Calculated properties

CaScZn4 (F-43m) by r²SCAN -> abs. cross section per particle volume (small sphere in water, 400–700 nm) 29 μm²/μm³, abs. cross section per particle volume (small sphere in water, 700–1350 nm) 3.5 μm²/μm³
Y-Ru-In compound Y₆Ru₅In (Cmmm) by r²SCAN -> abs. cross section per particle volume (small sphere in water, 400–700 nm) 19 μm²/μm³, abs. cross section per particle volume (small sphere in water, 700–1350 nm) 5.7 μm²/μm³
magnesium nickel arsenide MgNi₅As₂ (Immm) by r²SCAN -> abs. cross section per particle volume (small sphere in water, 400–700 nm) 20 μm²/μm³, abs. cross section per particle volume (small sphere in water, 700–1350 nm) 5.0 μm²/μm³
Ca-Cu-Ga compound CaCu₅Ga₂ (Immm) by r²SCAN -> abs. cross section per particle volume (small sphere in water, 400–700 nm) 28 μm²/μm³, abs. cross section per particle volume (small sphere in water, 700–1350 nm) 2.5 μm²/μm³